Simulation summary

- elemental silicon in Fd-3m, No. 227, interstitial Zr at the 90° Shockley partial, Burgers vector 1/6⟨112⟩, line along ⟨110⟩, glide plane (111), core structure: glide set, with the double-period reconstruction, one defect per 15.4 Å of line: HSE06 on r2SCAN geometries (remark: not checked against measurements) Fermi level above the bulk VBM at which the defect in the bulk changes between charge states +1 and 0 0.95 eV, Fermi level above the bulk VBM at which the defect in the bulk changes between charge states 0 and -1 1.07 eV
- O(2×2)/Ru(0001) surface with hcp-site O at 1/4 ML coverage, C atom (bonded to 3 H and C; one of 8 alike) of intact adsorbed Hf(NEt2)4, adsorption density 0.57 nm⁻²: PBEsol ΔSCF on r2SCAN+rVV10 geometries (remark: its lab check passed, but had no case like this; the hole is probably overscreened in this small cell; a charge-transfer final state, so the main line may lie higher) binding energy of the C 1s photoemission line (zero at the Fermi level, calibrated using one measured line) 285.04 eV
- pristine TiN(100), ordered monolayer of the sulfonic acid C4H10O3S (R-SO3H → RSO3* + ½ H2, R = butyl), 1-molecule cell, 3.74 molecules/nm²: optB88-vdW on rev-vdW-DF2 geometries (remark: not checked against measurements; noisy by about 0.05 eV) WF of the uncoated surface 3.20 eV
- bare NiSi(010), in the setting Pnma, whose b is the shortest axis, surface Si atom (bonded to 4 Ni and Si, and to Zr of the adsorbate; 0.2 Å above the adsorbate-free surface's top heavy atom) beside intact adsorbed Zr(NEtMe)4, coverage 0.44 per nm²: PBEsol ΔSCF on r2SCAN+rVV10 geometries (remark: its lab check passed, but had no case like this; the thin slab distorts; the surface is metastable, as it has a lower form; partly dissociated, with a bond stretched by over 18%) binding energy of the Si 2p3/2 photoemission line (zero at the Fermi level, calibrated using one measured line) 98.95 eV, Si 2p3/2 chemical shift referenced to the substrate's own Si 2p3/2 line -0.81 eV
- clean Cu(111), Al atom (bonded to 3 Cl, and to 3 Cu of the surface) of intact adsorbed Al2Cl6, adsorption density 1.14 nm⁻²: r2SCAN on r2SCAN+rVV10 geometries (remark: partly dissociated, with a bond stretched by over 18%; at best metastable, as a reacted form is lower) Bader effective charge of aluminum in the ground state 1.97 e, Bader charge of Al with the core hole (hole charge included) 1.50 e, Bader electron gain ΔN of the adsorbate in response to core ionization (overestimates the transferred charge) 1.22
- TS3 of Ga-N bond oxidation by aqueous Br2 in the GaCl2(H2O)-NH2 model cluster of GaN, 3 further explicit waters, etchant at 1 mol/L, multistep oxidation; at this point: Ga-Br forms: B3LYP-D4/C-PCM Ga(central)–N(leaving) bond length 2.119 Å, abs(ν_imag) 51 1/cm, internuclear distance of the nascent Ga–Br bond 3.114 Å, angle between the incoming and leaving groups at the reaction center 74 deg
- clean Ir(111), Co atom (bonded to 4 C, and to Ir of the surface) of intact adsorbed dicobalt hexacarbonyl tert-butylacetylene, adsorption density 0.63 nm⁻²: r2SCAN on r2SCAN+rVV10 geometries (remark: partly dissociated, with a bond stretched by over 18%; at best metastable, as a reacted form is lower) Bader effective charge of cobalt in the ground state 0.56 e, Bader charge of Co with the core hole (hole charge included) 0.40 e, Bader electron gain ΔN of the adsorbate in response to core ionization (overestimates the transferred charge) 0.96
- clean GaN(10-10) surface, Ru atom (in O4Ru; bonded to 4 O, and to N of the surface) of reacted RuO4 (split into O3Ru (on Ga and N) and O (on Ga)), adsorption density 1.01 nm⁻²: HSE06 ΔSCF on r2SCAN+rVV10 geometries (remark: its lab check passed, but had no case like this; its calibration, in a metal, may not carry over; other products may be lower; less sure, as electrons probably drifted into a level that the hole pulls down; functionals disagree widely; less sure for a transition metal in a compound) BE(Ru 3d5/2) relative to E_vac of the surface prior to adsorption (single-line experimental calibration) 289.62 eV
- amorphous In-Ga-Zn oxide (In:Ga:Zn = 2:1:2), O atom (neighbours Ga at 1.91 Å (which has 4 O), Zn at 2.02 Å (4 O), Zn at 2.15 Å (4 O), In at 2.18 Å (5 O); 2.38 Å from the defect) at an O vacancy (charge +2; the missing O was bonded to 1 In, 1 Ga and 2 Zn; nearest metals Ga at 2.1 Å, Zn at 2.4 Å, In at 2.6 Å, Zn at 2.8 Å and In at 3.1 Å), 1 eV broadening, energy scale calibrated to ZnO's measured peak: r2SCAN with a full core hole (remark: not checked against measurements; a learned potential made the glass; includes a lasting rearrangement of the glass) O K-edge absorption intensity at the top of peak 1 of 4 (as a cross section) 1.07 Mb, σ_abs at O K-edge peak 2 of 4 0.48 Mb, O K-edge absorption cross section at the 3rd of 4 peaks 0.45 Mb, σ_peak (O K-edge, peak 4 of 4) 0.44 Mb
- gas-phase reaction Ta(CH3)2(NH2)Cl2 + NH3 → Ta(CH3)(NH2)2Cl2 + CH4: transition-state theory with Eckart tunneling on PBE0-D3(BJ)//ωB97X-D3(BJ) (remark: the same calculation in ωB97M-V missed its lab check on rates) log10 k at 100 °C (high-pressure limit, k in cm³ molecule⁻¹ s⁻¹) -20.7, log10 k at 200 °C (high-pressure limit, k in cm³ molecule⁻¹ s⁻¹) -19.4, log10 k at 300 °C (high-pressure limit, k in cm³ molecule⁻¹ s⁻¹) -18.4, log10 k at 400 °C (high-pressure limit, k in cm³ molecule⁻¹ s⁻¹) -17.7
- unsupported (110) slab of rutile TiO2 (space group P42/mnm) containing 6 cation layers, bare 2×1 supercell of 38 Å² with 1 Hf substituting for Ti, dopants at mid-film: r2SCAN+rVV10 (remark: not checked against measurements) mean change on doping in the bond vectors of cation layer 1, counted from the surface, mean of both faces 0.01 Å, mean change on doping in the bond vectors of cation layer 2, counted from the surface, mean of both faces 0.01 Å, mean change on doping in the bond vectors of cation layer 3, counted from the surface, mean of both faces 0.05 Å
- ordered Mg0.25Zn0.75Se in P-43m, No. 215, Ge_Zn, ordered alloy, under the most favorable growth conditions for the defect, Δμ_Ge = 0 eV and Δμ_Zn = -1.18 eV relative to the elemental phases: r2SCAN with HSE06 band edges (remark: not checked against measurements) defect formation energy ΔHD,q (q = +2, EF = EV) -1.25 eV, defect formation energy ΔHD,q (q = +1, EF = EV) -0.20 eV, defect formation energy ΔHD,q (q = 0, EF = EV) 1.15 eV, defect formation energy ΔHD,q (q = -1, EF = EV) 4.28 eV, defect formation energy ΔHD,q (q = -2, EF = EV) 7.18 eV, defect formation energy E^f for a mid-gap Fermi level 1.12 eV
- Sc-substituted GaN (P63mc, Ga-site dopant fraction 6.25%, dopant concentration 2.7×10²¹ cm⁻³), periodically repeated neutral dopants, lattice constants fixed at the undoped r2SCAN values, no SOC: LAK on r2SCAN geometries (remark: not checked against measurements) rms electron–defect scattering matrix element of the dopant multiplied by supercell volume Ω, for q = 0.61 Å⁻¹ at 1.21 eV from the conduction band edge 10 eV Å³
- diamond (carbon), (N_C–Vac_C) defect complex, overall spin moment 0 μB when the defect charge is +1, 1 μB when it is 0: HISS (remark: may be a broken-symmetry spin state) total mass-weighted distortion ΔQ (+1/0) 0.32 amu^½ Å, maximum atomic displacement between charge states +1 and 0 0.04 Å
- *Hf(NH3)F2 → *Hf(NH2)F2 + *H on the Hf/N-terminated HfN(100) facet: optB88-vdW//rev-vdW-DF2 (remark: this method puts whole depositions too far uphill) reaction energy at infinite separation of the adsorbed species -1.11 eV
- HfSiO4 in I41/amd, B on Si's site next to Ti on Hf's site, charge -1, C2v symmetry, local vibrational mode: the 2nd highest of 4, in a phonon gap: HSE06 at r2SCAN's lattice (remark: its lab check passed, but had no case like this) harmonic wavenumber 833 1/cm